GaVO₄ [Cmmm]; DFT (PBEsol); average electron effective mass 0.72 m0
GeBi₃SbSe₇ [P3m1]; optB88-vdW (remark: doubtful: the gap is so narrow that the bands may be inverted); average electron effective mass 0.13 m0
W₂Mo₂Te₅SSe₂ [Cm]; SCAN (remark: doubtful); average electron effective mass 0.53 m0
MgCd₂STe₂ [Imm2]; DFT (PBE); average electron effective mass 0.11 m0
TiO₂ [P3₂21], +2.4% (112̄0) biaxial strain, out-of-plane dimension fixed; GFN1-xTB (tight binding) (remark: doubtful); average electron effective mass 2.15 m0; vs observed: unstrained TiO2 (anatase, I41/amd): electron mass = 1 m_e (single crystal)
SnHfO₄ [P4̄2₁m], -3% [110] uniaxial strain; r2SCAN+rVV10; average electron effective mass 0.44 m0
TiSiO₄ [P2/c], pressurized to 8 GPa; DFT (PBEsol) (remark: doubtful); average electron effective mass 2.11 m0
BaAl₂HfO₆ [P4/mmm], pressurized to 10 GPa; revTPSS; average electron effective mass 0.50 m0